## amorphous HfO2 with 6.7 OH/nm², reaction O-H* + SiH3(nBu) → O-SiH2(nBu)* + H2 (SiH3(nBu) = butylsilane), A = 1.19 nm², P = 10 Pa
transition-state theory on optB88-vdW//r2SCAN+rVV10 results
remark: r2SCAN+rVV10 missed its lab check on sticking probabilities; a lower path may exist; one patch of a glass that a learned potential made
log10 of the site-normalised net rate (s⁻¹) at 150 °C, parallel reactions not considered: -6.9
log10 of the site-normalised net rate (s⁻¹) at 250 °C, parallel reactions not considered: -6.0
log10 of the site-normalised net rate (s⁻¹) at 350 °C, parallel reactions not considered: -5.4
log10 of the site-normalised net rate (s⁻¹) at 450 °C, parallel reactions not considered: -4.9

## O-terminated TiN(111) with 1 ML O on the sites of the next N layer and H on 1/3 of the O atoms, reaction CoCp(CO)2 → Co(C5H5)(CO)* + CO (CoCp(CO)2 = dicarbonyl(cyclopentadienyl)cobalt), A = 0.93 nm², P = 10 Pa
transition-state theory on optB88-vdW//r2SCAN+rVV10 results
remark: r2SCAN+rVV10 missed its lab check on sticking probabilities; a lower path may exist; a structure isn't fully relaxed; with estimated vibrations
log10 of the site-normalised net rate (s⁻¹) at 150 °C, parallel reactions not considered: -10.9
log10 of the site-normalised net rate (s⁻¹) at 250 °C, parallel reactions not considered: -9.0
log10 of the site-normalised net rate (s⁻¹) at 350 °C, parallel reactions not considered: -7.6
log10 of the site-normalised net rate (s⁻¹) at 450 °C, parallel reactions not considered: -6.6